Calculated properties

PBEsol ΔSCF on r2SCAN+rVV10 geometries gives a Cl atom (bonded to Si of the surface; one of 2 alike) of intact adsorbed InCl3 on bare Si(100) slab with p(2×2) dimer buckling (coverage 0.85 per nm²) (remark: not checked against measurements; partly dissociated, with a bond stretched by over 18%; at best metastable, as a reacted form is lower) a core-level Cl 2p3/2 binding-energy shift (relative to Cl bonded to In in gaseous InCl3) of -1.90 eV.

r2SCAN ΔSCF on r2SCAN+rVV10 geometries gives a Cl atom (bonded to Ta, and to Rh of the surface; one of 2 alike) of intact adsorbed TaCl5 on bare Rh(111) surface (coverage 1.01 per nm²) (remark: not checked against measurements) a core-level Cl 2p3/2 binding-energy shift (relative to Cl bonded to Ta in gaseous TaCl5, 2.32 Å from its heavy neighbour, after adding the adsorbate-free surface's work function) of -1.62 eV, an initial-state part of the Cl 2p3/2 shift (relative to Cl bonded to Ta in gaseous TaCl5, 2.32 Å from its heavy neighbour, after adding the adsorbate-free surface's work function) of 0.91 eV and a final-state (screening) part of the Cl 2p3/2 shift (relative to Cl bonded to Ta in gaseous TaCl5, 2.32 Å from its heavy neighbour, after adding the adsorbate-free surface's work function) of -2.53 eV.

r2SCAN ΔSCF on r2SCAN+rVV10 geometries predicts that a Cl atom (in Cl4Mo; bonded to Mo, and to Ru of the surface; one of 3 alike) of reacted MoCl5 (split into Cl4Mo (on Ru) and Cl (on Ru)) on Ru(0001), with a quarter layer of O in hcp hollows (2×2) (coverage 0.99 per nm²) (remark: not checked against measurements; other products may be lower) has a core-level Cl 2p3/2 binding-energy shift (relative to Cl bonded to H in gaseous HCl, after adding the adsorbate-free surface's work function) of -3.68 eV, an initial-state part of the Cl 2p3/2 shift (relative to Cl bonded to H in gaseous HCl, after adding the adsorbate-free surface's work function) of 0.76 eV and a final-state (screening) part of the Cl 2p3/2 shift (relative to Cl bonded to H in gaseous HCl, after adding the adsorbate-free surface's work function) of -4.44 eV.

PBEsol ΔSCF on r2SCAN+rVV10 geometries gives a Cl atom (in Cl3Hf; bonded to Hf; accepting an H bond from O; one of 3 alike) of the adsorbed product of the step O-H* + HfCl4 → O-HfCl3* + HCl on α-quartz SiO2(10-10) with 7.6 vicinal silanols per nm² (coverage 0.76 per nm²) (remark: not checked against measurements; the product may have lower forms) a core-level Cl 2p3/2 binding-energy shift (relative to Cl bonded to Hf in gaseous HfCl4) of -1.62 eV.

PBEsol ΔSCF on r2SCAN+rVV10 geometries gives a Cl atom (bonded to 3 Co of the surface) of reacted SiHCl3 (split into Cl2Si (on Co), H (on Co) and Cl (on Co)) on bare Co(0001) surface (coverage 1.19 per nm²) (remark: not checked against measurements; other products may be lower) a core-level Cl 2p3/2 binding-energy shift (relative to Cl bonded to Si in gaseous SiHCl3, after adding the adsorbate-free surface's work function) of -2.81 eV.

HSE06 ΔSCF on r2SCAN+rVV10 geometries gives a Cl atom (bonded to Al of the surface) of reacted HCl (split into Cl (on Al) and H (on O)) on OH-terminated amorphous Al₂O₃ (7.2 OH nm⁻²) (coverage 0.90 per nm²) (remark: not checked against measurements; one small patch, and a learned potential made the glass; the surface is metastable, as it has a lower form; other products may be lower) a core-level Cl 2p3/2 binding-energy shift (relative to Cl bonded to H in gaseous HCl) of -3.29 eV.

PBEsol ΔSCF on r2SCAN+rVV10 geometries gives a Cl atom (bonded to Ga of the surface) of the adsorbed product of the step MoO2Cl2 → MoO2Cl* + Cl* on bare GaAs(110) surface (coverage 0.74 per nm²) (remark: not checked against measurements; the product may have lower forms) a core-level Cl 2p3/2 binding-energy shift (relative to Cl bonded to Mo in gaseous MoO2Cl2) of -3.62 eV.

RPBE ΔSCF on r2SCAN+rVV10 geometries predicts that a Cl atom (bonded to H, and to W of the surface) of intact adsorbed HCl on bare W(110) surface (coverage 0.88 per nm²) (remark: not checked against measurements; at best metastable, as a reacted form is lower) has a core-level Cl 2p3/2 binding-energy shift (relative to Cl bonded to H in gaseous HCl, after adding the adsorbate-free surface's work function) of -2.01 eV.

r2SCAN ΔSCF on r2SCAN+rVV10 geometries gives a Cl atom (in Cl3Hf; bonded to Hf, and to 2 Mo of the surface) of the adsorbed product of the step HfCl4 → HfCl3* + Cl* on (110) surface of molybdenum with a 2×1 superstructure of oxygen in threefold hollows at half-monolayer coverage (coverage 0.89 per nm²) (remark: not checked against measurements; the product may have lower forms) a core-level Cl 2p3/2 binding-energy shift (relative to Cl bonded to Hf in gaseous HfCl4, after adding the adsorbate-free surface's work function) of -2.24 eV, an initial-state part of the Cl 2p3/2 shift (relative to Cl bonded to Hf in gaseous HfCl4, after adding the adsorbate-free surface's work function) of 0.37 eV and a final-state (screening) part of the Cl 2p3/2 shift (relative to Cl bonded to Hf in gaseous HfCl4, after adding the adsorbate-free surface's work function) of -2.61 eV.

r2SCAN ΔSCF on r2SCAN+rVV10 geometries predicts that a Cl atom (bonded to Si, and to In of the surface) of intact adsorbed Si2Cl6 on pristine surface of amorphous InGaZnO₄ (coverage 0.86 per nm²) (remark: not checked against measurements; one small patch, and a learned potential made the glass; at best metastable, as a reacted form is lower) has a core-level Cl 2p3/2 binding-energy shift (relative to Cl bonded to Si in gaseous Si2Cl6) of -0.63 eV, an initial-state part of the Cl 2p3/2 shift (relative to Cl bonded to Si in gaseous Si2Cl6) of 0.83 eV and a final-state (screening) part of the Cl 2p3/2 shift (relative to Cl bonded to Si in gaseous Si2Cl6) of -1.46 eV.

PBEsol ΔSCF on r2SCAN+rVV10 geometries predicts that a Cl atom (bonded to Mg of the surface; accepting an H bond from O) of reacted HCl (split into Cl (on Mg) and H (on O)) on bare MgO(100) surface (coverage 0.71 per nm²) (remark: not checked against measurements; other products may be lower) has a core-level Cl 2p3/2 binding-energy shift (relative to Cl bonded to H in gaseous HCl) of -5.23 eV.

RPBE ΔSCF on r2SCAN+rVV10 geometries gives a Cl atom (bonded to 2 Al and Ni of the surface) of reacted SOCl2 (split into OS (on Al and Ni) and 2 × Cl (on Al and Ni)) on bare NiAl(110) surface (coverage 1.08 per nm²) (remark: not checked against measurements; other products may be lower) a core-level Cl 2p3/2 binding-energy shift (relative to Cl bonded to S in gaseous SOCl2, after adding the adsorbate-free surface's work function) of -2.92 eV.

r2SCAN ΔSCF on r2SCAN+rVV10 geometries predicts that a Cl atom (bonded to Si, and to Hf of the surface) of intact adsorbed SiMe3Cl on hydroxylated (1̄11) surface of monoclinic HfO₂ with 2.3 terminal and 2.3 bridging OH groups per nm² (coverage 0.76 per nm²) (remark: not checked against measurements; at best metastable, as a reacted form is lower) has a core-level Cl 2p3/2 binding-energy shift (relative to Cl bonded to Si in gaseous SiMe3Cl) of -0.05 eV, an initial-state part of the Cl 2p3/2 shift (relative to Cl bonded to Si in gaseous SiMe3Cl) of 1.30 eV and a final-state (screening) part of the Cl 2p3/2 shift (relative to Cl bonded to Si in gaseous SiMe3Cl) of -1.35 eV.

r2SCAN ΔSCF on r2SCAN+rVV10 geometries predicts that a Cl atom (in Cl2H2HfN; bonded to Hf; accepting an H bond from N; one of 2 alike) of the adsorbed product of the step N-HfCl3* + NH3 → N-HfCl2(NH2)* + HCl (earlier: HfCl4 binds at N-H and loses Cl as HCl) on (0001) surface of β-Si₃N₄ with NH₂ and NH coverages of 6.0 and 6.0 nm⁻² (coverage 0.67 per nm²) (remark: not checked against measurements; the product may have lower forms) has a core-level Cl 2p3/2 binding-energy shift (relative to Cl bonded to Hf in gaseous HfCl4) of -4.57 eV, an initial-state part of the Cl 2p3/2 shift (relative to Cl bonded to Hf in gaseous HfCl4) of -3.56 eV and a final-state (screening) part of the Cl 2p3/2 shift (relative to Cl bonded to Hf in gaseous HfCl4) of -1.01 eV.

PBEsol ΔSCF on r2SCAN+rVV10 geometries gives a Cl atom (in Cl3Hf; bonded to Hf, and to Ti of the surface; one of 2 alike) of the adsorbed product of the step HfCl4 → HfCl3* + Cl* on clean anatase TiO₂(101) (coverage 0.86 per nm²) (remark: not checked against measurements; the product may have lower forms) a core-level Cl 2p3/2 binding-energy shift (relative to Cl bonded to Hf in gaseous HfCl4) of -2.38 eV.

RPBE ΔSCF on r2SCAN+rVV10 geometries gives a Cl atom (bonded to Mo, and to Ru of the surface; one of 4 alike) of intact adsorbed MoCl5 on bare RuAl(110) surface (coverage 1.00 per nm²) (remark: not checked against measurements; at best metastable, as a reacted form is lower) a core-level Cl 2p3/2 binding-energy shift (relative to Cl bonded to H in gaseous HCl, after adding the adsorbate-free surface's work function) of -4.44 eV.

RPBE ΔSCF on r2SCAN+rVV10 geometries gives a Cl atom (bonded to Mo, and to Ta of the surface; one of 2 alike) of intact adsorbed MoO2Cl2 on clean, distorted cubic TaN(100) surface (coverage 0.65 per nm²) (remark: not checked against measurements; the thin slab distorts; the surface is metastable, as it has a lower form; the slab is probably too thin, so it may be 0.4 eV off) a core-level Cl 2p3/2 binding-energy shift (relative to Cl bonded to Mo in gaseous MoO2Cl2, after adding the adsorbate-free surface's work function) of -4.02 eV.

PBEsol ΔSCF on r2SCAN+rVV10 geometries predicts that a Cl atom (bonded to Hf, and to Ti of the surface; one of 4 alike) of intact adsorbed HfCl4 on bare TiN(100) surface (coverage 0.86 per nm²) (remark: not checked against measurements) has a core-level Cl 2p3/2 binding-energy shift (relative to Cl bonded to Hf in gaseous HfCl4, after adding the adsorbate-free surface's work function) of -3.65 eV.

RPBE ΔSCF on r2SCAN+rVV10 geometries predicts that a Cl atom (bonded to Mo, and to 2 Cu of the surface) of intact adsorbed MoO2Cl2 on bare Cu(111) surface (coverage 1.14 per nm²) (remark: not checked against measurements; partly dissociated, with a bond stretched by over 18%; at best metastable, as a reacted form is lower) has a core-level Cl 2p3/2 binding-energy shift (relative to Cl bonded to Mo in gaseous MoO2Cl2, after adding the adsorbate-free surface's work function) of -3.58 eV.

r2SCAN ΔSCF on r2SCAN+rVV10 geometries predicts that a Cl atom (bonded to Ti) of intact adsorbed TiCl4 on bare Ir(111) surface (coverage 0.98 per nm²) (remark: not checked against measurements) has a core-level Cl 2p3/2 binding-energy shift (relative to Cl bonded to Ti in gaseous TiCl4, after adding the adsorbate-free surface's work function) of -2.71 eV, an initial-state part of the Cl 2p3/2 shift (relative to Cl bonded to Ti in gaseous TiCl4, after adding the adsorbate-free surface's work function) of -0.65 eV and a final-state (screening) part of the Cl 2p3/2 shift (relative to Cl bonded to Ti in gaseous TiCl4, after adding the adsorbate-free surface's work function) of -2.06 eV.

PBEsol ΔSCF on r2SCAN+rVV10 geometries predicts that a Cl atom (in Cl2P; bonded to P, and to Ni of the surface) of reacted PCl3 (split into Cl2P (on Ni and Si) and Cl (on Si)) on clean NiSi(010) (Pnma setting, b the shortest axis) (coverage 0.89 per nm²) (remark: not checked against measurements; the thin slab distorts; the surface is metastable, as it has a lower form; other products may be lower) has a core-level Cl 2p3/2 binding-energy shift (relative to Cl bonded to P in gaseous PCl3, after adding the adsorbate-free surface's work function) of -2.26 eV.

HSE06 ΔSCF on r2SCAN+rVV10 geometries predicts that a Cl atom (bonded to Si, and to Zr of the surface) of intact adsorbed SiMe3Cl on bare monoclinic ZrO2(-111) (coverage 0.75 per nm²) (remark: not checked against measurements; at best metastable, as a reacted form is lower) has a core-level Cl 2p3/2 binding-energy shift (relative to Cl bonded to Si in gaseous SiMe3Cl) of 0.01 eV.

HSE06 ΔSCF on r2SCAN+rVV10 geometries predicts that a Cl atom (in CH3AlCl; bonded to Al, and to Al of the surface) of reacted AlMe2Cl (split into CH3AlCl (on Al and N) and CH3 (on Al)) on bare AlN(101̄0) surface (coverage 1.08 per nm²) (remark: not checked against measurements; other products may be lower) has a core-level Cl 2p3/2 binding-energy shift (relative to Cl bonded to Al in gaseous AlMe2Cl) of -0.65 eV.